Simulation summary

* tin interstitial in amorphous TiB2, largest-void insertion with ionic relaxation, mean of the per-site values: DFT (r2SCAN) (remark: not checked against measurements; a learned potential made the glass; an estimate, as the glass settled further at some sites; the glass settled further at some sites) incorporation energy with respect to bulk Sn 1.55 eV
* titanium monosilicide in Pnma, interstitial Nb (Nb_i): optB86b-vdW on r2SCAN geometries (remark: not checked against measurements; it pushes an atom of Ti off its site) E_sol(Nb) vs. bulk Nb 5.09 eV
* NiSi2 in Fm-3m, Rh on Ni's site, rich limits set by the pure elements or spontaneous vacancies, ignoring other compounds: optB86b-vdW on r2SCAN geometries (remark: not checked against measurements) heat of solution of bulk rhodium at the Ni-rich limit -0.55 eV, heat of solution of bulk rhodium at the Si-rich limit -1.53 eV
* tantalum disilicide in P6222, Ca substitutional on Ta (Ca_Ta), Δμi ≤ 0 and vacancy E_f ≥ 0 as the only bounds on the rich limits, no limits from other compounds: RPBE on r2SCAN geometries (remark: not checked against measurements) heat of solution of bulk calcium at the Ta-rich limit 2.78 eV, heat of solution of bulk calcium at the Si-rich limit 1.45 eV
* nickel interstitial in amorphous Nb2O5, charge q = +3, EF − E_VBM = Eg/2, mean of the per-cell minimum-energy sites: PBEsol on r2SCAN geometries (remark: not checked against measurements; a learned potential made the glass) incorporation energy with respect to bulk Ni -0.30 eV, solution energy referenced to the isolated Ni atom -5.76 eV
* lithium interstitial in amorphous TiSi, largest-void insertion with ionic relaxation, mean of the per-site values: RPBE on r2SCAN geometries (remark: not checked against measurements; a learned potential made the glass) incorporation energy with respect to bulk Li 0.49 eV
* rhodium interstitial in amorphous In2O3, charge q = -1, EF − E_VBM = Eg/2, mean of the per-cell minimum-energy sites: r2SCAN+rVV10 on r2SCAN geometries (remark: not checked against measurements; a learned potential made the glass) incorporation energy with respect to bulk Rh 1.66 eV, solution energy referenced to the isolated Rh atom -4.13 eV
* tungsten monocarbide in P-6m2, Cl bound to the W vacancy, Cl at W vacancy, 5 W and 5 C neighbours, host C displaced off lattice sites, vacancy formation included, Cl2 gas and elemental W references: RPBE on rescaled r2SCAN geometries (remark: not checked against measurements) E_sol (no ZPE) 8.57 eV, impurity solution energy after r2SCAN zero-point correction 8.62 eV
* tin interstitial in amorphous Ru70Ta30, largest-void insertion with ionic relaxation, mean of the per-site values: PBEsol on r2SCAN geometries (remark: not checked against measurements; a learned potential made the glass) incorporation energy with respect to bulk Sn 0.27 eV, solution energy at the easiest hop's saddle against bulk Sn 2.18 eV
* Ni2Al3 intermetallic in P-3m1, Cl bound to the Ni vacancy, Cl uptake from HCl with H2 evolution, at a site bordered by 4 Al, counting the cost of creating the vacancy by moving one Ni to its elemental phase: DFT (r2SCAN) (remark: not checked against measurements) E_sol (no ZPE) 3.61 eV, solution energy E_sol including zero-point energy 3.60 eV
* Ta5N6 in P63/mcm, Si on Ta's site, the lowest of the inequivalent sites: RPBE on r2SCAN geometries (remark: not checked against measurements) heat of solution of silicon (references: bulk Si and bulk Ta) 1.86 eV
* IrAl intermetallic in Pm-3m, Br bound to the Al vacancy, Br neighboring 8 Ir and 6 Al, vacancy creation included, reference states: Br2(g) for added Br, elemental aluminum for removed Al: r2SCAN+rVV10 on rescaled r2SCAN geometries (remark: not checked against measurements; the real crystal is probably full of vacancies, unlike this ideal one) E_sol (no ZPE) 6.94 eV, impurity solution energy after r2SCAN zero-point correction 6.96 eV
* titanium disilicide in Cmcm, interstitial Ar (Ar_i), energetically most favorable site, chemical potential taken from gaseous Ar: r2SCAN+rVV10 on rescaled r2SCAN geometries (remark: not checked against measurements; the lowest interstitial has a host atom off its site, which may take a high barrier to reach; the small cell strains the interstitial, raising its energy) E_sol (no ZPE) 10.72 eV, impurity solution energy after r2SCAN zero-point correction 10.77 eV
* titanium carbosilicide in P63/mmc, vanadium substitutional on Ti, lowest-energy inequivalent site: RPBE on r2SCAN geometries (remark: not checked against measurements) heat of solution of vanadium (references: bulk V and bulk Ti) 0.58 eV
* tungsten silicide in I4/mmm, Ga substitutional on Si (Ga_Si): RPBE on r2SCAN geometries (remark: not checked against measurements; may not be converged with the cell's size) heat of solution of gallium (references: bulk Ga and bulk Si) 0.48 eV
* moly disilicide in I4/mmm, interstitial Mn (Mn_i): RPBE on r2SCAN geometries (remark: not checked against measurements; may not be converged with the cell's size) E_sol(Mn) vs. bulk Mn 4.27 eV
* Ni3Si in Pm-3m, W on Si's site, rich limits set by the pure elements or spontaneous vacancies, ignoring other compounds: PBEsol on r2SCAN geometries (remark: not checked against measurements) heat of solution of bulk tungsten at the Ni-rich limit -0.32 eV, heat of solution of bulk tungsten at the Si-rich limit 1.80 eV
* tantalum nitride Ta4N5 in I4/m, Ge substitutional on Ta (Ge_Ta): DFT (r2SCAN) (remark: not checked against measurements) heat of solution of germanium (references: bulk Ge and bulk Ta) 4.64 eV
* tungsten interstitial in amorphous Si3N4, charge q = +1, EF − E_VBM = Eg/2, mean of the per-cell minimum-energy sites: PBEsol on r2SCAN geometries (remark: not checked against measurements; a learned potential made the glass; the guest binds to a flaw of the glass in some cells; the glass settled further in some cells) incorporation energy with respect to bulk W 3.28 eV, solution energy referenced to the isolated W atom -5.86 eV
* cobalt interstitial in amorphous Sc2O3, charge q = -1, EF − E_VBM = Eg/2, mean of the per-cell minimum-energy sites: HSE06 on r2SCAN geometries (remark: not checked against measurements; a learned potential made the glass; an electronic state is unsure) solution energy referenced to the isolated Co atom 1.03 eV
* tin interstitial in amorphous La2O3, q = 0, ensemble mean over amorphous models, lowest-energy site in each: DD-PBE0 on r2SCAN geometries (remark: not checked against measurements; a learned potential made the glass; the glass settled further in some cells; this method may prefer other sites) solution energy referenced to the isolated Sn atom -1.39 eV
* gold interstitial in amorphous Ni55W45, largest-void insertion with ionic relaxation, mean of the per-site values: DFT (r2SCAN) (remark: not checked against measurements; a learned potential made the glass) incorporation energy with respect to bulk Au 0.88 eV
* ditantalum carbide in P-3m1, Ga substitutional on Ta (Ga_Ta), Δμi ≤ 0 and vacancy E_f ≥ 0 as the only bounds on the rich limits, no limits from other compounds: DFT (r2SCAN) (remark: not checked against measurements) heat of solution of bulk gallium at the Ta-rich limit 2.73 eV, heat of solution of bulk gallium at the C-rich limit 1.63 eV
* CoAl in Pm-3m, P trapped at a vacancy of Co, P next to 8 Al and 6 Co, including the vacancy's formation, P taken from PH3 with release of H2, removed Co referred to the pure element: RPBE on rescaled r2SCAN geometries (remark: not checked against measurements; run without spin, though r2SCAN would give the crystal moments) E_sol (no ZPE) 2.55 eV, impurity solution energy after r2SCAN zero-point correction 2.37 eV
* molybdenum hemicarbide in Pbcn, interstitial Sn (Sn_i): PBEsol on r2SCAN geometries (remark: not checked against measurements) E_sol(Sn) vs. bulk Sn 7.54 eV
* antimony interstitial in amorphous Ni50Ta50, largest-void insertion with ionic relaxation, mean of the per-site values: RPBE on r2SCAN geometries (remark: not checked against measurements; a learned potential made the glass) incorporation energy with respect to bulk Sb 0.69 eV
* single W impurity in OSG (SiCOH) with a CH3/Si ratio of 1, charge q = +1, EF − E_VBM = Eg/2, mean of the per-cell minimum-energy sites: DD-PBE0 on r2SCAN geometries (remark: not checked against measurements; the glass is a bond-switching model) solution energy referenced to the isolated W atom -1.92 eV
* osmium in P63/mmc, Re substitutional (Re_Os): optB86b-vdW on r2SCAN geometries (remark: not checked against measurements) E_sol(Re) vs. bulk Re -0.35 eV
* nickel interstitial in amorphous La2O3, charge q = +2, EF − E_VBM = Eg/2, mean of the per-cell minimum-energy sites: r2SCAN+rVV10 on r2SCAN geometries (remark: not checked against measurements; a learned potential made the glass; the glass settled further in some cells) incorporation energy with respect to bulk Ni 0.52 eV, solution energy referenced to the isolated Ni atom -4.32 eV
* barium interstitial in amorphous La2O3, charge q = +2, EF − E_VBM = Eg/2, mean of the per-cell minimum-energy sites: DFT (r2SCAN) (remark: not checked against measurements; a learned potential made the glass; the glass settled further in some cells) incorporation energy with respect to bulk Ba -2.67 eV, solution energy referenced to the isolated Ba atom -4.68 eV
* a-GeO2, one N2 molecule, site of lowest insertion energy in one supercell, nearest atom of the unperturbed glass 3.22 Å from its center, tightest contact N–O 3.02 Å: r2SCAN+rVV10 (remark: not checked against measurements; a learned potential made the glass) solution energy E_sol (gas-phase reference, negative = bound) -0.36 eV, E_sol(with ZPE) − E_sol(without ZPE) 0.03 eV
* an extra W atom in amorphous SiO2 of ordinary density, built by bond switching, charge 0, mean over cells' lowest sites: DFT (r2SCAN) (remark: not checked against measurements; the glass is a bond-switching model) incorporation energy with respect to bulk W 5.74 eV, solution energy referenced to the isolated W atom -2.18 eV